Simulation summary

When Mo3NbTi2 (Cmmm) (+2.4% biaxial strain in the (001) plane, other dimensions held) is calculated with PBE, the density of states within about 0.2 eV of the Fermi energy is 1.089 states/eV per atom.

When PtPb4C4Sn (P3m1) is calculated with r2SCAN, the density of states within about 0.2 eV of the Fermi energy is 0.460 states/eV per atom.

We ran WC on CaCu5-type Ni5Y (+3% biaxial strain in the (0001) plane, other dimensions held) and found that its density of states within about 0.2 eV of the Fermi energy is 1.083 states/eV per atom, its spin polarisation near the Fermi level is -26.64 % and its maximum site-projected spin moment is 0.366 μB.

When Al3CuPt (P3m1) (+1% biaxial strain in the (0001) plane) is calculated with r2SCAN, the density of states within about 0.2 eV of the Fermi energy is 0.176 states/eV per atom, the E(ε) − E(0) is 2.728 meV per atom and the average in-plane stress (σxx + σyy)/2 (tensile > 0) is 2.833 GPa.

When AuNi5Sn2 (Amm2) (-4.5% uniaxial strain along [010], other dimensions held) is calculated with PBEsol, the density of states within about 0.2 eV of the Fermi energy is 0.513 states/eV per atom, the E(ε) − E(0) is 25.94 meV per atom and the uniaxial stress (tension positive) is -14.78 GPa.

We ran LDA on EuO6SrTi2 (I-42m) and found that its density of states within about 0.2 eV of the Fermi energy is 0.561 states/eV per atom, its spin polarisation near the Fermi level is 67.62 % and its maximum site-projected spin moment is 6.438 μB.

We ran PBEsol on GeSi3Ti2V2 (Pmmm) and found that its density of states within about 0.2 eV of the Fermi energy is 0.651 states/eV per atom.

When Ba6ZrSnO2 (P4/mmm) is calculated with PBEsol, the density of states within about 0.2 eV of the Fermi energy is 1.167 states/eV per atom.

We ran PBE on MnReSb2Yb (P3m1) (+1.5% uniaxial strain along [0001], other dimensions held) (remark: 4f moments left out) and found that its density of states within about 0.2 eV of the Fermi energy is 0.490 states/eV per atom, its spin polarisation near the Fermi level is 50.49 %, its maximum site-projected spin moment is 2.579 μB, its E(ε) − E(0) is 1.442 meV per atom and its uniaxial stress (tension positive) is 1.461 GPa.

We ran rev-vdW-DF2 on CuGeS5Sb2 (P3m1) (+1% biaxial strain in the (0001) plane, other dimensions held) and found that its density of states within about 0.2 eV of the Fermi energy is 0.476 states/eV per atom, its E(ε) − E(0) is 1.588 meV per atom and its average in-plane stress (σxx + σyy)/2 (tensile > 0) is 1.282 GPa.

We ran LDA on Cu3Pt (Pmmm) and found that its density of states within about 0.2 eV of the Fermi energy is 0.330 states/eV per atom and its mean Fermi speed is 7.336 10⁵ m/s.

When a nanosheet of S3SeTi2 is calculated with LDA, the density of states within about 0.2 eV of the Fermi energy is 0.230 states/eV per atom.

We ran revTPSS on Bi2RuFeO6 (Cm) and found that its density of states within about 0.2 eV of the Fermi energy is 0.438 states/eV per atom, its spin polarisation near the Fermi level is -80.88 % and its maximum site-projected spin moment is 3.809 μB.

We ran MS2 on face-centered cubic Ir (at 20 GPa) and found that its density of states within about 0.2 eV of the Fermi energy is 0.799 states/eV per atom and its mean Fermi speed is 8.706 10⁵ m/s.

When a sheet of Re2SSe3 is calculated with r2SCAN, the density of states within about 0.2 eV of the Fermi energy is 0.228 states/eV per atom.

We ran r²SCAN+rVV10 on WVS4 (P-6m2) and found that its density of states within about 0.2 eV of the Fermi energy is 0.123 states/eV per atom, its spin polarisation near the Fermi level is -55.81 % and its maximum site-projected spin moment is 1.001 μB.